Simulation summary

## Tc2NdRbO6 (R3, No. 146)
DFT-r2SCAN results
remark: 4f moments left out
net magnetization: 0.0 μB/atom

## Ag2TlAsS4 (I-42m, No. 121)
DFT-r2SCAN results
net magnetization: 0.0 μB/atom

## ThB (Cmcm, No. 63)
DFT-r2SCAN results
heat of formation: -0.3 eV/atom

## Rh2Si3Bi (Pm, No. 6)
DFT-r2SCAN results
average volume per atom: 18 Å3/atom

## BaRh2SiS6 (P-1)
DFT-r2SCAN results
calculated band gap: 1.5 eV

## SnMg2Ba (P4/nmm, No. 129)
DFT-r2SCAN results
crystallographic density D_x: 4.09 g/cm3
formation energy with respect to competing phases: 22 meV atom⁻¹
cohesive energy of the solid: 2.68 eV/atom
total density of states (TDOS) at E_F: 0.18 per eV per atom

## GdTe2 (P4/nmm, No. 129)
DFT-r2SCAN results
crystallographic density D_x: 7.67 g/cm3
formation energy with respect to competing phases: 29 meV atom⁻¹
cohesive energy of the solid: 4.22 eV/atom
total density of states (TDOS) at E_F: 0.20 per eV per atom

## Y3GeO7 (C2221, No. 20)
DFT-r2SCAN results
heat of formation: -3.1 eV/atom

## V7NbTe8 (C2/m, No. 12)
DFT-HSE06 results
calculated band gap: 0.9 eV

## Zn2Ga3Ge5 (P-42m)
DFT-r2SCAN results
average volume per atom: 21 Å3/atom

## Ca2Tl2O5 (Cmc21, No. 36)
DFT-r2SCAN results
modulus of rigidity (G): 40 GPa
Young's modulus (Y): 107 GPa

## NiInAlO4 (Imma)
r2SCAN+U results
heat of formation: -2.2 eV/atom